Formula & Space group & Case & Method & Remark & Result \\
\hline
ZrTi₂O & Cmmm & axes c < a < b & PBEsol + Boltzmann transport with electron-phonon scattering & the same calculation in r2SCAN missed its lab check & ρa(295 K), phonon-limited 24.5 μΩ·cm; electrical resistivity due to phonon scattering at 295 K, current along b 28.6 μΩ·cm; ρph along the c axis at 295 K 34.5 μΩ·cm; phonon-limited ρ (295 K, from direction-averaged σ) 28.6 μΩ·cm; electron mean free path λ at 295 K, from the ρλ product and the phonon-limited resistivity 4.71 nm \\
HCl/Ge(100)-p(2×2), clean surface with buckled dimers & - & coverage 0.78 per nm², intact & ωB97M-V//r²SCAN+rVV10 & the same calculation in r2SCAN+rVV10 missed its lab check; at best metastable, as a reacted form is lower in r2SCAN+rVV10 & electronic adsorption energy ΔE_ads, exothermic negative -0.35 eV \\
carbon-doped oxide (SiCOH) with one CH3 per Si (amorphous Si₂₂C₂₂O₃₃H₆₆ model) & - & reaction Si-O + HBr → Si-Br + H-O of one molecule with one Si-O bond, at one 1.63 Å bond picked as typical, with the attacked Si bonded to 3 O and 1 C, and the leaving O to 2 Si at an angle of 133° to the bond & PBE0-D3(BJ) on r²SCAN+rVV10 geometries & barely checked against measurements; the glass is a bond-switching model; probably about 0.2 eV too low, to judge by coupled cluster on molecules & saddle-point energy (isolated molecule + pristine glass taken as zero) 1.21 eV; barrier height from the molecule's lowest-energy configuration adjacent to the bond 1.17 eV \\
HfSiO4 & I41/amd & Si on Hf's site, charge +2, spin 1, about C1 symmetry, nucleus: Si with 4 O at 1.60 to 1.72 Å, 1.72 Å from the atom with the most spin & r²SCAN on HSE06 geometries & a lower, rearranged state exists & Voronoi spin population of the atom -0.013 electrons \\